Computed values

compound	space group	case	functional	remark	result
MoFe3	I4/mmm, tetragonal	-	r2SCAN meta-GGA	doubtful: it relaxed to a cell whose proportions differ from the given one's by over 8%; without LO-TO splitting	highest optical phonon frequency at Γ 312 cm⁻¹
K3Au3H4F2	Cm, monoclinic	-	r2SCAN meta-GGA	-	lowest ω_opt(Γ) (< 0 if imaginary) 13.61 cm⁻¹; ε_∞ (isotropic average) 3.051; directionally averaged long-wavelength refractive index 1.747
PbGe5P6	Cm, monoclinic	-	r2SCAN meta-GGA	-	electronic density of states near the Fermi level (within about 0.4 eV) 0.079 states/eV per atom
MgHfPtZn	F-43m, cubic	+1.5% equibiaxial strain in (001), other strain components zero	HSE12s	-	computed energy band gap 0.0 eV
Cs2MgZnSTe2	Cm, monoclinic	-	r2SCAN meta-GGA	-	mean bond length between the Cs site and its 2 nearest neighbours 3.447 Å
MgCdSnS3	P3m1, trigonal	under biaxial strain of +0.5% in the (11-20) plane	r2SCAN meta-GGA	without LO-TO splitting	highest optical phonon frequency at Γ 296 cm⁻¹
AlB3P2As2	P3m1	-	rev-vdW-DF2	-	atomic volume 15 Å³ per atom
V2AuC	R-3m, rhombohedral	-	HISS	-	electronic density of states near the Fermi level (within about 0.2 eV) 0.357 states/eV per atom; average v_F 4.878 10⁵ m/s
Zn7S3Te4	Imm2, orthorhombic	applied [001]–[100] shear of +3%	GGA-PBEsol	-	strain energy 2.459 meV/atom; shear component of the stress tensor 1.102 GPa
Cu2Ga2Ge	P-3m1, trigonal	-	DFT-LDA	-	atomic volume 15 Å³ per atom
ZnIn2ZrN4	I-4, tetragonal	-	GGA-PBEsol	-	lowest ω_opt(Γ) (< 0 if imaginary) 127.1 cm⁻¹; ε_∞ (isotropic average) 7.335; directionally averaged long-wavelength refractive index 2.708
half-Heusler TiPtGe	-	at 12 GPa	GW (G0W0 from HSE06)	-	computed energy band gap 1.5 eV